{"formula": "trigonal AlN₃ScY", "sg": "P3m1", "case": "-1.2% [11̄00] uniaxial strain", "xc": "HSE06", "computed band gap [eV]": 1.2}
{"formula": "tetragonal GeSb₂Te₄", "sg": "I4̄m2", "xc": "PBE", "lattice constant a [Å]": 6.103, "lattice constant c [Å]": 12.11, "density [g/cm³]": 6.085, "mean distance to the nearest neighbour [Å]": 3.022, "experiment": "GeSb2Te4 (stable, layered, R-3m): density 6.467 g/cm³ (calculated from lattice parameters)"}
{"formula": "monoclinic In₂NSb", "sg": "Cm", "case": "uniaxial ε_[100] = -3.6%, ε⊥ = 0", "xc": "PBEsol", "mean distance to the nearest neighbour [Å]": 2.306, "shortest distance from N to its first shell of neighbours [Å]": 2.137, "longest distance from N to its first shell of neighbours [Å]": 2.235}
{"formula": "orthorhombic BaI₃K", "sg": "Pnma", "xc": "PBEsol+D3", "computed band gap [eV]": 3.8}
{"formula": "trigonal Ge₂Pb", "sg": "P3̄m1", "xc": "LAK", "volume [Å³ per atom]": 31}
{"formula": "rhombohedral STi", "sg": "R3̄m", "xc": "PBE", "density of states within about 0.2 eV of the Fermi level [states/eV per atom]": 0.796}
{"formula": "tetragonal F₄KMnTl", "sg": "I4mm", "xc": "CHGNet 0.3.0+D3(BJ) (machine-learned potential)", "lowest optical phonon at the zone centre (negative if imaginary) [cm⁻¹]": 52.41}
{"formula": "monoclinic Mo₂Ni₂W", "sg": "C2/m", "xc": "revPBE", "density of states within about 0.2 eV of the Fermi level [states/eV per atom]": 0.677}
{"formula": "monoclinic Cl₂P₂PtZr", "sg": "P2/m", "xc": "LAK", "density of states within about 0.2 eV of the Fermi level [states/eV per atom]": 0.236}
{"formula": "orthorhombic Bi₃K₄", "sg": "Cmcm", "xc": "PBEsol", "formation energy [eV per atom]": -0.4}
{"formula": "cubic AsNi", "sg": "F4̄3m", "xc": "revPBE", "density of states within about 0.2 eV of the Fermi level [states/eV per atom]": 0.868, "energy relative to the P63/mmc structure [meV/atom]": 386.8}
{"formula": "cubic CsSnI3", "sg": "Pm-3m", "xc": "PET-OMat-S (machine-learned potential)", "bulk modulus [GPa]": 17}